First-principles data

When a surface Hf atom (bonded to 6 O, and to O of the adsorbate; 1.9 Å below the adsorbate-free surface's top heavy atom) beside the adsorbed product of the step O-H* + AlMe2(OiPr) → O-AlMe(OiPr)* + CH4 on hydroxylated monoclinic HfO2(-111), with 2.3 terminal OH, 2.3 bridging OH and 2.3 H2O per nm² (coverage 0.76 per nm²) is calculated with r²SCAN+rVV10 (remark: the product may have lower forms), the shortest bond length Hf-O is 2.06 Å, the longest bond length Hf-O is 2.22 Å and the bond length Hf-O (to the adsorbate) is 2.29 Å.